First-principles data

We ran r2SCAN+U+rVV10 on MnNbPO2(PO4) in P21/c (remark: the magnetic order is undecided) and found that its highest magnetic moment on any atom is 4.20 μB, its saturation magnetization is 0.23 T and its min(E_non-FM) − EFM is -2 meV per magnetic atom.
When Sr2CrTcO6 in R-3 is calculated with r2SCAN+U, the net spin moment is 0.10 Bohr magnetons per atom.
When SnZn2Se4 in I-42m is calculated with HSE, the calculated energy gap is 2.06 eV.
When MnZrLuB6 in P6mm is calculated with r²SCAN, the atomic volume is 9.7 Å³ per atom.